{"formula": "an isolated pair of neutral Cu and Os atoms", "case": "lowest electronic state found, spin-unrestricted", "xc": "scalar-relativistic r2SCAN", "N↑ − N↓ at 0.9 Å separation": 3, "N↑ − N↓ at 1 Å separation": 3, "N↑ − N↓ at 1.1 Å separation": 3, "N↑ − N↓ at 1.2 Å separation": 1, "N↑ − N↓ at 1.3 Å separation": 1, "N↑ − N↓ at 1.5 Å separation": 3}
{"formula": "an isolated pair of neutral O and Rh atoms", "case": "lowest electronic state found, spin-unrestricted", "xc": "scalar-relativistic MP2", "remark": "unlike r2SCAN's", "N↑ − N↓ at 1.1 Å separation": 1, "N↑ − N↓ at 1.2 Å separation": 1}
{"formula": "isolated Ti⁰–I⁰ atom pair", "case": "lowest electronic state found, unrestricted calculation", "xc": "scalar-relativistic r2SCAN", "remark": "spin-contaminated, so the true ground state's may differ", "N↑ − N↓ at 0.25 Å separation": 1, "N↑ − N↓ at 0.3 Å separation": 1, "N↑ − N↓ at 0.35 Å separation": 1}
{"formula": "isolated Ca⁰–Zn⁰ atom pair", "case": "lowest electronic state found, unrestricted calculation", "xc": "scalar-relativistic LDA", "remark": "unlike r2SCAN's", "N↑ − N↓ at 0.3 Å separation": 0.00, "N↑ − N↓ at 2.4 Å separation": 0.00}
{"formula": "isolated Ti⁰–Ge⁰ atom pair", "case": "lowest electronic state found, unrestricted calculation", "xc": "scalar-relativistic MP2", "remark": "less sure, as one determinant describes the pair poorly; unlike r2SCAN's", "N↑ − N↓ at 1.3 Å separation": 0.00}
{"formula": "an isolated pair of neutral K and In atoms", "case": "lowest electronic state found, spin-unrestricted", "xc": "scalar-relativistic r2SCAN", "N↑ − N↓ at 0.25 Å separation": 0.00, "N↑ − N↓ at 0.3 Å separation": 0.00, "N↑ − N↓ at 0.35 Å separation": 0.00, "N↑ − N↓ at 0.4 Å separation": 0.00, "N↑ − N↓ at 0.45 Å separation": 2, "N↑ − N↓ at 0.5 Å separation": 4}
{"formula": "isolated H⁰–Rh⁰ atom pair", "case": "lowest electronic state found, unrestricted calculation", "xc": "scalar-relativistic Hartree-Fock", "remark": "unlike r2SCAN's", "N↑ − N↓ at 0.05 Å separation": 2, "N↑ − N↓ at 0.07 Å separation": 2, "N↑ − N↓ at 0.1 Å separation": 2, "N↑ − N↓ at 0.125 Å separation": 2, "N↑ − N↓ at 0.15 Å separation": 2, "N↑ − N↓ at 0.2 Å separation": 2}
{"formula": "an isolated pair of neutral Al atoms", "case": "lowest electronic state found, spin-unrestricted", "xc": "scalar-relativistic r2SCAN", "remark": "spin-contaminated, so the true ground state's may differ", "N↑ − N↓ at 0.35 Å separation": 0.00, "N↑ − N↓ at 0.4 Å separation": 0.00, "N↑ − N↓ at 0.45 Å separation": 0.00}
{"formula": "an isolated pair of neutral Zn and Pt atoms", "case": "lowest electronic state found, spin-unrestricted", "xc": "scalar-relativistic r2SCAN", "N↑ − N↓ at 1.4 Å separation": 0.00, "N↑ − N↓ at 1.5 Å separation": 0.00, "N↑ − N↓ at 1.6 Å separation": 0.00, "N↑ − N↓ at 1.8 Å separation": 0.00, "N↑ − N↓ at 2 Å separation": 0.00}
{"formula": "isolated Mg⁰–Sc⁰ atom pair", "case": "lowest electronic state found, unrestricted calculation", "xc": "scalar-relativistic MP2", "remark": "unlike r2SCAN's", "N↑ − N↓ at 0.9 Å separation": 1, "N↑ − N↓ at 1.8 Å separation": 3, "N↑ − N↓ at 2 Å separation": 3}
{"formula": "isolated F⁰–Lu⁰ atom pair", "case": "lowest electronic state found, unrestricted calculation", "xc": "scalar-relativistic PBE0", "remark": "unlike r2SCAN's", "N↑ − N↓ at 0.45 Å separation": 2, "N↑ − N↓ at 0.5 Å separation": 2, "N↑ − N↓ at 0.6 Å separation": 2, "N↑ − N↓ at 0.7 Å separation": 2}
{"formula": "isolated Co⁰–Cu⁰ atom pair", "case": "lowest electronic state found, unrestricted calculation", "xc": "scalar-relativistic ωB97M-V", "remark": "unlike r2SCAN's", "N↑ − N↓ at 0.5 Å separation": 0.00, "N↑ − N↓ at 1.3 Å separation": 0.00}